Calculations on HI on the bare tungsten (110) surface (coverage 0.88 per nm², intact) with vdW-DF2 (remark: at best metastable, as a reacted form is lower in r2SCAN+rVV10) yield a shortest I_ads–W_surf bond distance of 3.05 Å.